Computed values

Compound  Symmetry  Case  measured  Method  Theoretical minimum direct energy gap [eV]
InGaAlSb3  Cc  -  -  PBE0  1.524
TaRhPb  F-43m  at the lattice parameters of TaRhSn  -  GW (G0W0 from HSE06)  2.213
CuCN (copper(I) cyanide)  R3m  at the lattice parameters of AgCN  -  GW (G0W0 from r2SCAN)  4.881
ZrFeRhGa  F-43m  at 12 gigapascals  -  HSE06  0.877
BeCdHgS3  Cm  -  -  LDA  0.921
Al2BAs3  P3m1  +1% uniaxial deformation along [0001]  -  HSE06  1.223
Mg2HgZn2Se5  R3m  on the lattice of Mg2HgZn2S5  -  HSE06  1.949
CuAuGa2S4  I-4  -  -  HSE06  1.628
rock-salt strontium oxide  -  -  smallest direct gap 5.79 eV (NaCl structure, 2 K, at X)  PBEsol  3.236
Cd2Be4S5Se  R3m  -  -  LDA+U  1.787
TiFeTe  F-43m  -  -  HSE06  2.694
MgInGaO4  R3m  biaxial ε∥ = -1%, (0001) plane  -  r²SCAN  2.934